Calculated properties

DFT (r2SCAN) predicts that MgAuIn intermetallic in F-43m, #216 (remark: metallic, and in good metals electrons carry most of the heat) has an electronic thermal conductivity κ<sub>e</sub> at room temperature estimated using the Wiedemann-Franz law of 120 W m-1 K-1, a bulk/shear modulus ratio of 3.17, a P-wave velocity V<sub>P</sub> of 3.55 km s⁻¹, a v<sub>t</sub> of 1.68 km s⁻¹, an average sound velocity of 1.89 km s⁻¹, a Debye temperature (Θ<sub>D</sub>) of 199 K and a κ<sub>ph</sub>,min of 0.48 W m-1 K-1. r²SCAN+U predicts that promethium chromium tungsten oxide (PmCrWO<sub>6</sub>) in P-31c, #163 has an effective mass of holes in the a–b plane of 7.8 mₑ and a hole effective mass along the c axis of 4.0 mₑ. hybrid DFT (HSE06) predicts that SrAuSbTe<sub>3</sub> in P2<sub>1</sub>/m, #11 has a calculated E<sub>g</sub> of 0.85 eV. DFT (r2SCAN) predicts that Na2MnCr2Se6 in C2/m has a distance between the nearest manganese and selenium atoms of 2.51 Å, a distance between the nearest chromium and selenium atoms of 2.54 Å and a distance between the nearest sodium and selenium atoms of 2.96 Å.